First-principles data

Task: estimate the MACE-MPA-0 (machine-learned potential) result for ThSnS<sub>3</sub> in P2<sub>1</sub>/m.
Answer: lowest optical phonon at the zone centre (negative if imaginary) 38.06 cm⁻¹

Q: What does AM05 give for CsNa2TaSe4 in I-42m?
A: The lowest optical phonon at the zone centre (negative if imaginary) is 38.99 cm⁻¹.

Q: What does PBEsol give for Ba6NiAu in P-31c?
A: The lowest optical phonon at the zone centre (negative if imaginary) is 26.21 cm⁻¹.

Task: estimate the HISS result for KHCl2 in R-3m.
Answer: lowest optical phonon at the zone centre (negative if imaginary) -152.0 cm⁻¹

Task: estimate the PET-MAD-S 1.6 (machine-learned potential) result for K2AcBiS4 in P2/m.
Answer: lowest optical phonon at the zone centre (negative if imaginary) -27.85 cm⁻¹

Task: estimate the PBEsol result for URhGa<sub>5</sub> in P4/mmm (+2.4% uniaxial strain parallel to [100]).
Answer: lowest optical phonon at the zone centre (negative if imaginary) 95.96 cm⁻¹

Task: estimate the PBEsol result for BiScCl<sub>6</sub> in R-3.
Answer: lowest optical phonon at the zone centre (negative if imaginary) 61.60 cm⁻¹

Q: What does PBEsol give for MgZnSe<sub>2</sub> in P-6m2 (+3% uniaxial strain parallel to [0001])?
A: The lowest optical phonon at the zone centre (negative if imaginary) is -125.8 cm⁻¹.